Computed values

At the OFR2 level, Nb_{S} in sulfur trioxide (P21/c) (1 of 8 replaced) (remark: doubtful: it includes the strain energy of another functional's geometry) shows a substitution energy of -3.6 eV.

According to PBEsol, Li_{Zn} (site 3 of 3) in Zn6Sr5 (C2/m) (1 of 18 replaced) has a substitution energy of 0.5 eV.

At the r2SCAN level, Pb_{Si} in HP-clinoenstatite magnesium metasilicate (1 of 8 replaced) shows a substitution energy of 7.6 eV.

According to HSE06, Se substituting for As in In2GaP2As (P-3m1) (1 in 4) has a substitution energy of -1.2 eV.

According to r2SCAN, Fe_{Mn} in AlMn4Hf (F-43m) (1 of 16 replaced) (remark: doubtful: the cells may be in different spin or electronic states, so their differences needn't come from the stated change) has a substitution energy of -3.3 eV.

At the r2SCAN level, Pd_{Cu} in Al7Cu2Ca3 (C2/m) (1 of 6 replaced) shows a substitution energy of -1.3 eV.

According to PET-OMat-S (machine-learned potential), Ru substituting for Ir in IrCoNi2Al4 (R-3m) (1 in 4) has a substitution energy of 0.4 eV.

At the r2SCAN+D3(BJ)-ATM level, Sc_{Zr} in Al3Au2RhZrHf2 (Amm2) (1 of 4 replaced) shows a substitution energy of -0.1 eV.

At the PBEsol level, Zr_{W} (site 1 of 2) in CoRu5W2 (Amm2) (1 of 8 replaced) shows a substitution energy of 0.1 eV.

According to MACE-MPA-0 (machine-learned potential), Cl_{S} (next to 3 Nb) in PtNbS4 (P-3m1) (1 of 16 replaced) (remark: doubtful: it includes the strain energy of another functional's geometry) has a substitution energy of -1.0 eV.

At the PBEsol level, Cd_{Mg} (site 3 of 3) in Pt3ZrMg2 (P-3m1) (1 of 12 replaced) shows a substitution energy of 0.8 eV.

According to LDA, I substituting for S (site 1 of 2) in Sc8As3SeS4 (R-3m) (1 in 8) (remark: doubtful: it includes the strain energy of another functional's geometry) has a substitution energy of 3.1 eV.